compound & symmetry & method & onset of direct absorption at 1 per μm [eV] & theoretical onset above band gap [eV] & onset of direct absorption at 10 per μm [eV] & direct absorption at 589 nm [per μm] & efficiency of an ideal solar cell 0.5 μm thick by direct absorption [%] \\
\hline
Gd2NF3 & #72 & r2SCAN shifted to the HSE06 gap & 4.66 & 0.62 & 4.83 & 0.00 & 0.0 \\
CsScP2SeS6 & C2 & r2SCAN+rVV10 shifted to the HSE06 gap & 3.31 & 0.33 & 3.79 & 0.00 & 2.4 \\